Simulation summary

formula & space group & case & functional & result & experiment \\
\hline
Co2Ni3 & I4/mmm & on the lattice of Rh2Ni3 & DFT (PBEsol) & DOS near E_F (about ±0.2 eV) 1.373 states/eV per atom; MAE (positive for easy axis) -0.003 meV/atom; K_MCA (> 0 for an easy axis) -0.035 MJ/m³; local orbital moment on the most magnetic species 0.094 μB & unstrained Co0.4Ni0.6 (alloy, Fm-3m): magnetic anisotropy constant -0.0074 MJ/m³ (293 K, K1; composition in %) \\
Pb3SnS2Se2 & Pmm2 & +1.5% uniaxial strain along [100] & HSE06 hybrid DFT & a-axis lattice constant 4.316 Å; b 6.043 Å; cell parameter along the c axis 8.516 Å; calculated density 7.194 g/cm^3; average nearest-neighbor distance 2.942 Å; shortest Pb–X distance (X in the first shell) 2.962 Å & - \\